Calculated properties

Sn₉Si₃O₁₆ (C222, orthorhombic), neutral Sn-site vacancy (site 2 of 3), 28-atom simulation cell, with respect to the elemental phases; DFT-PBEsol; formation energy 3.12 eV
B3 aluminum monophosphide, neutral interstitial Al, Al-rich limit, 32-atom supercell; PET-OMat-S+D3(BJ) (machine-learned potential); formation energy 3.27 eV
β-trisilicon tetranitride (P6₃/m, hexagonal), neutral N-site vacancy (site 2 of 2), N-rich limit, 42-atom supercell; DFT-PBE (remark: doubtful: it includes the strain energy of another functional's geometry); formation energy 5.73 eV
WMoGeSi₃ (Amm2, orthorhombic), neutral Mo antisite on the Ge site, 36-atom simulation cell, with respect to the elemental phases; DFT (r2SCAN) (remark: doubtful: it includes the strain energy of another functional's geometry); formation energy 2.97 eV